Computed values

Within r2SCAN+rVV10, TiHSe [P-6m2] is found to have a formation energy per atom of -0.83 eV/atom.